Simulation summary

## A15 Fe in Pm-3n
DFT-r2SCAN results
cell length a: 4.578 angstrom
mass per unit volume: 7.733 g/cm^3
mean NN distance: 2.356 angstrom
experiment: Fe (Im-3m): density = 7800 kg/m³ (purified)

## Co2Zn2Ge in P-3m1, -1.6% uniaxial strain along [11-20]
MACE-MPA-0 (machine-learned potential) results
V/N: 14 Å³ per atom

## Ni6Ge2Si in P-6
DFT-HSE06 results
remark: doubtful: it relaxed to a cell whose proportions differ from the given one's by over 8%
calculated band gap: 0.0 eV

## SrGeF6 in Fm-3m
SevenNet-0 (machine-learned potential) results
enthalpy of formation: -3.0 eV per atom